Simulation summary

tetragonal Cd<sub>4</sub>FeOSe<sub>4</sub>(100) surface [#82], 9.1 Å slab | r²SCAN | work function 5.03 eV
trigonal ZrTa<sub>3</sub>Al<sub>2</sub>C<sub>2</sub>(11-20) surface [#156], 4.7 Å slab | HSE06 | work function 3.74 eV
orthorhombic NbRuAu(100) surface [#63], 9.2 Å slab | HSE06 | work function 4.00 eV
orthorhombic Mn<sub>3</sub>Ga<sub>2</sub>Al(100) surface [#65], 3.8 Å slab | r²SCAN | work function 4.28 eV
tetragonal SrAgIn<sub>2</sub>Sn(100) surface [#107], 4.6 Å slab | WC | work function 3.97 eV
hexagonal Y<sub>6</sub>GaSn<sub>2</sub>(10-10) surface [#189], 14.2 Å slab | BEEF-vdW | work function 3.15 eV
MgZr5Zn4 [P4/mmm], (101) surface, 9.7 Å film | r²SCAN | work function 3.89 eV
YScPt2 [Fm-3m], (110) surface, 7.1 Å film | HSEsol | work function 3.56 eV
tetragonal CaRuCoSi<sub>2</sub>(100) surface [#119], 12.0 Å slab | WC | work function 3.90 eV
GdCo<sub>2</sub>B<sub>2</sub>, (101) slab, about 10 Å thick, with platinum in place of the outermost cobalt | BEEF-vdW | work function 5.25 eV
Ta4WMo5 [P4/mmm], (110) surface, 9.0 Å film | HSE06 | work function 4.63 eV
tetragonal Hf<sub>4</sub>NiAl(101) surface [#124], 8.1 Å slab | r2SCAN+rVV10 | work function 3.84 eV
rhombohedral Zr<sub>2</sub>B(11-20) surface [#160], 9.5 Å slab | PBEsol (remark: doubtful: the cells may differ in a second way, such as a distortion that only some of them made, so their differences needn't come from the stated change) | work function 3.33 eV
tetragonal Ca<sub>2</sub>MgRh<sub>2</sub>(100) surface [#127], 10.4 Å slab | PBEsol | work function 3.04 eV
rhombohedral TaSSe [#160], isolated sheet, 2L | r2SCAN+rVV10 (remark: doubtful) | work function 5.90 eV
orthorhombic YNi<sub>2</sub>Zn(001) surface [#51], 6.5 Å slab | HSE06 (remark: doubtful) | work function 3.46 eV
Zr<sub>3</sub>Ga<sub>3</sub>Al, (100) slab, with a thickness of about 10 Å, orientation given in the ordered crystal's own axes | LDA | work function 4.00 eV
hexagonal Mg<sub>3</sub>Zr<sub>4</sub>(0001) surface [#176], 12.4 Å slab | rev-vdW-DF2 | work function 4.16 eV
monoclinic CsVSe<sub>2</sub>(100) surface [#15], 10.5 Å slab | PBEsol | work function 3.29 eV
Sr<sub>2</sub>Ag, (101) slab, about 10 Å thick, with barium in place of the outermost strontium | SOGGA | work function 2.36 eV
rhombohedral HfZrAsP(11-20) surface [#160], 3.7 Å slab | LDA | work function 4.42 eV
orthorhombic LuPtAl(010) surface [#62], 8.7 Å slab | r2SCAN+SOC | work function 4.16 eV
tetragonal IrCo<sub>2</sub>Al(110) surface [#123], 3.7 Å slab | r2SCAN+rVV10 | work function 4.64 eV
tetragonal U<sub>2</sub>Rh<sub>2</sub>In(100) surface [#127], 3.8 Å slab | PBEsol | work function 3.44 eV
hexagonal Pd<sub>3</sub>Cu(0001) surface [#194], 8.9 Å slab | LDA | work function 5.50 eV
trigonal Mo<sub>2</sub>Zn(10-10) surface [#164], 19.1 Å slab | HSE06 | work function 3.84 eV
orthorhombic TaPtSe<sub>5</sub> [#63], isolated sheet, 2L | N12-SX | work function 5.50 eV
Hf4Se [I-42d], (100) surface, 4.1 Å film | PBEsol | work function 3.24 eV
hexagonal Ta<sub>2</sub>NbVN<sub>4</sub>(11-20) surface [#187], 7.2 Å slab | r²SCAN (remark: doubtful) | work function 4.23 eV
trigonal TiCo<sub>2</sub>P<sub>2</sub>(11-20) surface [#164], 3.6 Å slab | BEEF-vdW (remark: doubtful) | work function 4.87 eV
rhombohedral SrCa<sub>8</sub>Pd<sub>6</sub>(11-20) surface [#148], 8.6 Å slab | SCAN+rVV10 | work function 3.00 eV
hexagonal Hf<sub>3</sub>Ti<sub>3</sub>Ge<sub>2</sub>Si(10-10) surface [#189], 12.1 Å slab | HSE06 | work function 3.70 eV